Computed values

crystal	space group	system	method	lowest Γ-point phonon frequency excluding acoustic modes (imaginary reported as negative) [cm⁻¹]
In3GaP4	P-4m2, No. 115	under biaxial strain of +0.8% in the (001) plane	DFT (PBE)	59.90
SnSi3	P3m1, No. 156	-	DFT-LDA	66.10
L10 PtPd	-	(001)-plane biaxial strain: +1.5%, cell clamped out of plane	DFT (PBE)	133.0
hcp Cu	-	under biaxial strain of -2.4% in the (11-20) plane	PET-OMat-S (machine-learned potential)	94.76
HgZnTe2	R3m, No. 160	under biaxial strain of +3.6% in the (11-20) plane	Stillinger-Weber (force field)	46.83
BaTiAu4Al4	P4mm	-	PET-OMat-S (machine-learned potential)	28.33
TiFeCoPt	P4mm, No. 99	-	PET-OMat-S (machine-learned potential)	123.0
GaAlP2	R3m, No. 160	+3.6% [0001]/[1-100] shear strain	PET-OMat-S (machine-learned potential)	72.99
RuB2	Pmmn, No. 59	(001)-plane biaxial strain: +2.4%, cell clamped out of plane	DFT (r2SCAN)	127.0
LiNiF4	Cmmm, No. 65	-	SevenNet-0 (machine-learned potential)	44.67
HfZr2Ge2O10	R-3m	-	MACE-MPA-0 (machine-learned potential)	-114.0
HfZrSe4	P-3m1	-	PBE+D3(BJ)	26.72